First-principles data

When an In atom (bonded to 5 O; 3.84 Å from the defect) at an O vacancy holding one H (charge -1; as H on metal; the missing O was bonded to 2 In and 2 Zn; nearest metals Zn at 1.9 Å, In at 1.9 Å, Zn at 2.1 Å, In at 2.4 Å and Zn at 2.7 Å) in amorphous In-Zn mixed oxide with a molar In-to-Zn ratio of 1:3 is calculated with LAK on r2SCAN geometries (remark: such values missed their lab check, which had only other elements; a learned potential made the glass; it may ionize in a larger cell; metals trap two of the electrons, and in HSE06 such forms are almost never as stable as charge +1), the QCC C_Q for In-115 is 202 MHz.